sX-LDA predicts that Ba2PbNb2O8 (R-3m) has a computed bandgap energy of 4.28 eV.
DFT-LDA predicts that ordered Mg0.5Zn1.5MnSe3 (P-62m) has a computed bandgap energy of 0.00 eV.
DFT (PBEsol) gives intermetallic CoPt2Rh12 (I4/m) a computed bandgap energy of 0.00 eV.
HSE06 hybrid DFT gives a (001) film of Au6Ag5In (about 12 Å thick ({110} on the underlying tetragonal axes)) a computed bandgap energy of 0.00 eV.
HSE06 hybrid DFT predicts that Ga3PAs2 (C2) has a computed bandgap energy of 1.83 eV.
HSE06 hybrid DFT gives intermetallic Ta6Mo (R-3) a computed bandgap energy of 0.00 eV.
HSE12s+SOC predicts that an intermetallic BaMgAuZn(11-20) slab (R3m) (9.4 Å film) has a computed bandgap energy of 0.00 eV.
HSE06 hybrid DFT predicts that a KCuFCl2(100) slab (I4/mcm) (10.5 Å film) has a computed bandgap energy of 0.00 eV.
r2SCAN meta-GGA gives zirconium titanium tin silicide (ZrTi6Sn2Si2) (R3m) a computed bandgap energy of 0.00 eV.
HSE06 hybrid DFT gives an intermetallic TiAl5(100) slab (C2/m) (11.7 Å film) a computed bandgap energy of 0.00 eV.
r2SCAN meta-GGA gives the (010) surface of Sr2Pt2Sn (C2/c) (8.9 Å film) a computed bandgap energy of 0.00 eV.
HSE06 hybrid DFT gives barium copper fluoride (BaCuF6) (R-3m) a computed bandgap energy of 0.00 eV.
DFT (PBEsol) predicts that the (10-10) surface of Nb2RhAl3 (P63/mmc) (13.5 Å film) has a computed bandgap energy of 0.00 eV.
HISS gives an intermetallic SrAu2ZnSn(100) slab (I-4m2) (11.0 Å film) a computed bandgap energy of 0.00 eV.
HSE06 hybrid DFT gives the (001) surface of YCoAl2 (Cmcm) (10.5 Å film) a computed bandgap energy of 0.00 eV.
HSEsol gives the (101) surface plane of strontium manganese antimonide (SrMnSb2) (P4/nmm) (12.2 Å film) (remark: not the ground state) a computed bandgap energy of 0.00 eV.
r2SCAN meta-GGA predicts that an intermetallic LaCo2Ga5(010) slab (Immm) (17.1 Å film) has a computed bandgap energy of 0.00 eV.
DFT (PBEsol) gives the (11-20) surface plane of sodium cadmium arsenide (NaCd4As3) (R-3m) (8.9 Å film) a computed bandgap energy of 0.00 eV.
HSE06 hybrid DFT predicts that the (010) surface plane of platinum nickel germanide (PtNiGe2) (P21/m) (7.2 Å film) has a computed bandgap energy of 0.00 eV.
HSE06 hybrid DFT gives intermetallic Sc2Rh3Sn2 (Cm) a computed bandgap energy of 0.00 eV.
HSE06+D3 predicts that Sn3S5Se (Cm) has a computed bandgap energy of 1.98 eV.
HSE06 hybrid DFT predicts that intermetallic Ta3W4 (I4/mmm) has a computed bandgap energy of 0.00 eV.
HSE06 hybrid DFT predicts that the (11-20) surface plane of magnesium scandium selenide (MgSc2Se) (R-3m) (5.4 Å film) has a computed bandgap energy of 0.00 eV.
r2SCAN+rVV10 predicts that a 2D sheet of TaMoS3Te (P2/m) (2 layers) has a computed bandgap energy of 0.00 eV.